Calculated properties

Compound & Symmetry & System & Functional & Work function [eV] \\
\hline
(10$\bar{1}$1) Ag2 Ga1 Pd1 Y4 surface & R$\bar{3}$m, No. 166 & outermost layer half a layer of Pd, subsurface Y & r2SCAN & 3.10 \\